First-principles data

amorphous InZnO_x (In/Zn = 1/1), H atom (of a hydroxyl; nearest O at 0.974 and 2.14 Å; its O has Zn at 2.04 Å (which has 4 O), Zn at 2.12 Å (4 O), In at 2.36 Å (5 O)) at interstitial H (charge -1; as a hydroxyl; nearest metals Zn at 2.3 Å, Zn at 2.5 Å, In at 2.8 Å, Zn at 3.3 Å and In at 3.3 Å)
functional: HSE06 on r2SCAN geometries
remark: such values missed their lab check, which had only other elements; a learned potential made the glass; it may ionize in a larger cell; metals trap two of the electrons, and in HSE06 such forms are almost never as stable as charge +1
nuclear quadrupole coupling constant C_Q of ²H: 0.281 MHz
ηQ: 0.05

a-InGaZnO (In:Ga:Zn = 2:3:1), H atom (of a hydroxyl; nearest O at 0.972 and 2.17 Å; its O has Ga at 1.89 Å (which has 4 O), Ga at 1.92 Å (5 O)) at interstitial H (charge -1; as a hydroxyl; nearest metals Ga at 2.6 Å, Ga at 2.6 Å, Ga at 2.8 Å, Ga at 3.4 Å and Zn at 3.4 Å)
functional: HSE06 on r2SCAN geometries
remark: such values missed their lab check, which had only other elements; a learned potential made the glass; it may ionize in a larger cell; metals trap two of the electrons, and in HSE06 such forms are almost never as stable as charge +1
nuclear quadrupole coupling constant C_Q of ²H: 0.275 MHz
ηQ: 0.07

amorphous GaZnO_x (Ga/Zn = 1/2), H atom (neighbours Ga at 1.57 Å (which has 3 O), Zn at 1.99 Å (3 O); nearest O at 2.54 and 2.56 Å) at an O vacancy holding two H (charge 0; as two H on metals; the missing O was bonded to 1 Ga and 3 Zn; nearest metals Ga at 1.7 Å, Zn at 2.2 Å, Zn at 2.4 Å, Zn at 2.5 Å and Zn at 3.3 Å)
functional: LAK on r2SCAN geometries
remark: such values missed their lab check, which had only other elements; a learned potential made the glass; includes a lasting rearrangement of the glass
nuclear quadrupole coupling constant C_Q of ²H: 0.078 MHz
ηQ: 0.17

amorphous Ga-Zn oxide (Ga:Zn = 1:1), H atom (neighbours Zn at 1.57 Å (which has 3 O), Zn at 1.99 Å (4 O); nearest O at 2.58 and 2.60 Å) at interstitial H (charge -1; as H on metal; nearest metals Zn at 1.6 Å, Zn at 2.0 Å, Zn at 3.2 Å, Ga at 3.2 Å and Zn at 3.5 Å)
functional: r2SCAN
remark: such values missed their lab check, which had only other elements; a learned potential made the glass; usually not the lowest form at this charge
nuclear quadrupole coupling constant C_Q of ²H: 0.057 MHz
ηQ: 0.34

amorphous Ga-Zn oxide (Ga:Zn = 5:1), H atom (neighbours Zn at 1.72 Å (which has 4 O), Ga at 1.79 Å (4 O); nearest O at 2.42 and 2.54 Å) at an O vacancy holding one H (charge -1; as H on metal; the missing O was bonded to 2 Ga and 1 Zn; nearest metals Ga at 1.6 Å, Ga at 1.6 Å, Zn at 2.3 Å, Ga at 2.9 Å and Ga at 3.1 Å)
functional: r2SCAN
remark: such values missed their lab check, which had only other elements; a learned potential made the glass; metals trap two of the electrons
nuclear quadrupole coupling constant C_Q of ²H: -0.037 MHz
ηQ: 0.46

amorphous In-Ga oxide (In:Ga = 3:1), H atom (neighbours Ga at 1.65 Å (which has 4 O), In at 1.81 Å (5 O); nearest O at 2.44 and 2.47 Å; H at 2.08 Å) at an O vacancy holding two H (charge 0; as two H on metals; the missing O was bonded to 3 In and 1 Ga; nearest metals Ga at 2.1 Å, In at 2.2 Å, In at 2.2 Å, In at 2.3 Å and In at 3.6 Å)
functional: r2SCAN
remark: such values missed their lab check, which had only other elements; a learned potential made the glass
nuclear quadrupole coupling constant C_Q of ²H: 0.081 MHz
ηQ: 0.31

a-InGaZnO (In:Ga:Zn = 10:1:1), H atom (of a hydroxyl; nearest O at 0.969 and 2.59 Å; its O has Zn at 2.09 Å (which has 5 O), In at 2.20 Å (6 O), In at 2.29 Å (5 O)) at interstitial H (charge -1; as a hydroxyl; nearest metals Zn at 2.5 Å, In at 2.6 Å, In at 2.8 Å, In at 2.9 Å and In at 3.3 Å)
functional: HSE06 on r2SCAN geometries
remark: such values missed their lab check, which had only other elements; a learned potential made the glass; it may ionize in a larger cell; metals trap two of the electrons, and in HSE06 such forms are almost never as stable as charge +1
nuclear quadrupole coupling constant C_Q of ²H: 0.293 MHz
ηQ: 0.03

amorphous InGaO_x (In/Ga = 2/1), H atom (neighbours Ga at 1.57 Å (which has 4 O), In at 2.10 Å (3 O); nearest O at 2.41 and 2.69 Å) at an O vacancy holding one H (charge -1; as H on metal; the missing O was bonded to 1 In and 2 Ga; nearest metals In at 1.5 Å, Ga at 2.1 Å, Ga at 2.1 Å, In at 3.2 Å and Ga at 3.4 Å)
functional: LAK on r2SCAN geometries
remark: such values missed their lab check, which had only other elements; a learned potential made the glass; the structure isn't a minimum in HSE06; it may ionize in a larger cell; metals trap two of the electrons, and in HSE06 such forms are almost never as stable as charge +1
nuclear quadrupole coupling constant C_Q of ²H: 0.082 MHz
ηQ: 0.14

low-density non-crystalline InGaZnO4 (mass density 5.53 g/cm³), H atom (neighbours Zn at 1.72 Å (which has 3 O), In at 1.96 Å (4 O); nearest O at 2.44 and 2.46 Å) at an O vacancy with one H 2.2 Å away (charge -1; as H on metal; the missing O was bonded to 2 In and 1 Ga; the metals nearest to the vacant site are In at 1.4 Å, In at 1.9 Å, Ga at 2.9 Å, Zn at 3.0 Å and Ga at 3.1 Å)
functional: HSE06 on r2SCAN geometries
remark: such values missed their lab check, which had only other elements; a learned potential made the glass; it may ionize in a larger cell; metals trap two of the electrons, and in HSE06 such forms are almost never as stable as charge +1
nuclear quadrupole coupling constant C_Q of ²H: -0.037 MHz
ηQ: 0.70

amorphous InGaO_x (In/Ga = 1/5), H atom (neighbours Ga at 1.65 Å (which has 5 O), Ga at 1.72 Å (4 O); nearest O at 2.43 and 2.43 Å) at interstitial H (charge -1; as H on metal; nearest metals Ga at 1.6 Å, Ga at 1.7 Å, Ga at 2.7 Å, Ga at 3.1 Å and Ga at 3.1 Å)
functional: LAK on r2SCAN geometries
remark: such values missed their lab check, which had only other elements; a learned potential made the glass; usually not the lowest form at this charge
nuclear quadrupole coupling constant C_Q of ²H: 0.083 MHz
ηQ: 0.34

a-InGaZnO (In:Ga:Zn = 3:2:1), H atom (neighbours In at 1.75 Å (which has 4 O), In at 1.88 Å (4 O); nearest O at 2.48 and 2.73 Å; H at 2.13 Å) at an O vacancy holding two H (charge 0; as two H on metals; the missing O was bonded to 3 In and 1 Ga; nearest metals In at 2.1 Å, Ga at 2.2 Å, In at 2.4 Å, In at 2.4 Å and Ga at 3.7 Å)
functional: r2SCAN
remark: such values missed their lab check, which had only other elements; a learned potential made the glass
nuclear quadrupole coupling constant C_Q of ²H: 0.084 MHz
ηQ: 0.12

a-InGaZnO (In:Ga:Zn = 2:1:3), H atom (of a hydroxyl; nearest O at 1.012 and 1.62 Å; its O has Ga at 1.91 Å (which has 4 O), Zn at 2.23 Å (5 O), In at 2.30 Å (6 O)) at interstitial H (charge +1; as a hydroxyl; nearest metals Ga at 2.2 Å, Zn at 2.4 Å, Zn at 2.6 Å, Ga at 2.9 Å and In at 2.9 Å)
functional: HSE06 on r2SCAN geometries
remark: such values missed their lab check, which had only other elements; a learned potential made the glass
nuclear quadrupole coupling constant C_Q of ²H: 0.169 MHz
ηQ: 0.05

amorphous InZnO_x (In/Zn = 1/3), H atom (neighbours Zn at 1.68 Å (which has 3 O), In at 1.86 Å (6 O), Zn at 2.24 Å (4 O); nearest O at 2.40 and 2.41 Å) at interstitial H (charge -1; as H on metal; nearest metals Zn at 1.7 Å, In at 1.9 Å, Zn at 2.2 Å, In at 2.5 Å and Zn at 2.9 Å)
functional: LAK on r2SCAN geometries
remark: such values missed their lab check, which had only other elements; a learned potential made the glass; usually not the lowest form at this charge
nuclear quadrupole coupling constant C_Q of ²H: 0.051 MHz
ηQ: 0.61

amorphous In-Zn oxide (In:Zn = 1:5), H atom (neighbours Zn at 1.62 Å (which has 3 O), Zn at 1.71 Å (3 O); nearest O at 2.42 and 2.97 Å) at an O vacancy holding one H (charge +1; as H on metal; the missing O was bonded to 4 Zn; nearest metals Zn at 1.9 Å, Zn at 2.0 Å, Zn at 2.1 Å, Zn at 3.1 Å and Zn at 3.1 Å)
functional: LAK on r2SCAN geometries
remark: such values missed their lab check, which had only other elements; a learned potential made the glass
nuclear quadrupole coupling constant C_Q of ²H: 0.061 MHz
ηQ: 0.56

amorphous Ga2O3 (a-Ga2O3), H atom (neighbours Ga at 1.54 Å (which has 3 O); nearest O at 2.34 and 2.72 Å) at an O vacancy with one H 3.0 Å away (charge -1; as H on metal; the missing O was bonded to 3 Ga; the metals nearest to the vacant site are Ga at 1.5 Å, Ga at 1.8 Å, Ga at 2.3 Å, Ga at 3.2 Å and Ga at 3.5 Å)
functional: LAK on r2SCAN geometries
remark: such values missed their lab check, which had only other elements; a learned potential made the glass; metals trap two of the electrons
nuclear quadrupole coupling constant C_Q of ²H: 0.081 MHz
ηQ: 0.05

a-InGaZnO (In:Ga:Zn = 1:3:2), H atom (of a hydroxyl; nearest O at 0.975 and 1.85 Å; its O has Zn at 2.03 Å (which has 4 O), In at 2.22 Å (5 O), Ga at 2.27 Å (5 O)) at interstitial H (charge +1; as a hydroxyl; nearest metals Zn at 2.2 Å, Zn at 2.4 Å, In at 2.6 Å, Zn at 2.6 Å and Ga at 2.9 Å)
functional: LAK on r2SCAN geometries
remark: such values missed their lab check, which had only other elements; a learned potential made the glass
nuclear quadrupole coupling constant C_Q of ²H: 0.256 MHz
ηQ: 0.08